DFT results

## amorphous InGaZnO4, reaction Ga-O + CH3OH → Ga-OCH3 + H-O of one molecule with one Ga-O bond, at one 1.84 Å bond picked for a low transition state, with the attacked Ga bonded to 4 O, and the leaving O to 3 Ga at angles of 114° and 152° to the bond
r²SCAN+rVV10 results
remark: not checked against measurements; a learned potential made the glass; the search is unsure in glasses with a metal
energy of the molecule beside the bond before it reacts (relative to the free gas and the empty glass): 0.35 eV

## clean monoclinic HfO2(-111) surface, Pt atom (bonded to 8 C) of intact adsorbed Pt(MeCp)Me3, adsorbed at an areal density of 0.76/nm²
PBEsol ΔSCF on r²SCAN+rVV10 geometries results
remark: not checked against measurements; less sure for a transition metal in a compound
core-level Pt 4f7/2 binding-energy shift (relative to Pt bonded to 8 C in gaseous Pt(MeCp)Me3): 0.00 eV